Calculations on Pt2AuCu2Pd3 [C2/m] (+3.6% uniaxial strain along [010], other dimensions held) with DFT (PBEsol) yield a calculated electronic band gap of 0.0 eV.
Calculations on Mg2PbZnTe4 [Pm] (+1.5% uniaxial strain along [100]) with TPSSh yield a calculated electronic band gap of 1.2 eV.
With DFT (PBEsol), we obtain for NbVRu₃Si₂ [R3m] (+2% biaxial strain parallel to (0001)) a calculated electronic band gap of 0.0 eV.
Calculations on beta-Li3PO4 [Pmn21] (-1% uniaxial strain along [100]) with GW (G0W0@PBEsol) yield a calculated electronic band gap of 8.9 eV. Experimentally, unstrained Li3PO4 (γ, Pnma) has a band gap of 8.0 eV (single crystal).
Calculations on RhGa₂O₆ [Pnnm] with DFT-LDA yield a calculated electronic band gap of 0.0 eV.
Calculations on Ti₂BiSb₃ [Fmm2] (+0.5% biaxial strain parallel to (001)) with r²SCAN+rVV10 yield a calculated electronic band gap of 0.0 eV.
Calculations on In₂AlBN₄ [Amm2] with HSE06 hybrid DFT yield a calculated electronic band gap of 1.7 eV.
Calculations on NiIn₂O₄ spinel (NM calculation) with MVS yield a calculated electronic band gap of 0.0 eV.
Calculations on C₄H₆N₂Te₂Ge [Pmmn] (under 4 GPa) with CAM-B3LYP+SOC yield a calculated electronic band gap of 5.5 eV.
With HSE06 hybrid DFT, we obtain for Sn8S4SeTe3 [C2/m] (+2% uniaxial strain along [001], other dimensions held) a calculated electronic band gap of 0.0 eV.
With B3LYP, we obtain for Sn2SeTe [Cm] a calculated electronic band gap of 1.1 eV.
With DFT-LDA, we obtain for Li₃ScBi₂ [P-3m1] a calculated electronic band gap of 0.0 eV.
With r²SCANh+SOC, we obtain for NaNbS₂ [P-6m2] a calculated electronic band gap of 1.1 eV.
With SCAN0, we obtain for C8H12N4 [P-1] a calculated electronic band gap of 5.9 eV.
Calculations on Pt₃Cu₂Zn₃ [Immm] with DFT (PBEsol) yield a calculated electronic band gap of 0.0 eV.
Calculations on Sr₃PbH₂ [Cmcm] with r²SCAN+rVV10 yield a calculated electronic band gap of 0.4 eV.
With MN12-SX, we obtain for MgCd₂Te₃ [Cc] (+1% [010] uniaxial strain, lateral dimensions fixed) a calculated electronic band gap of 2.0 eV.
Calculations on Hg3Be2Se4Te [R3m] with HSE06 hybrid DFT yield a calculated electronic band gap of 0.0 eV.
With r2SCAN meta-GGA, we obtain for CS14 [R-3m] (-1.5% biaxial strain in the (0001) plane) a calculated electronic band gap of 2.8 eV.
With r2SCAN meta-GGA, we obtain for MnFe3Ga4 [P4/mmm] a calculated electronic band gap of 0.0 eV.
Calculations on Mo2VSe4Te2 [P3m1] with r²SCAN+D3(BJ) yield a calculated electronic band gap of 0.0 eV.
With r2SCAN meta-GGA, we obtain for AgNi₈In₃ [R3m] ((10-10) in-plane biaxial strain of +1.5%, no out-of-plane cell relaxation) a calculated electronic band gap of 0.0 eV.
With rSCAN, we obtain for Ta₂Ni₃ [P4/nmm] (+1% biaxial strain parallel to (001)) a calculated electronic band gap of 0.0 eV.
With r2SCAN meta-GGA, we obtain for Pb₂NbTaO₆ [P4/mmm] (under 12 GPa) a calculated electronic band gap of 0.0 eV.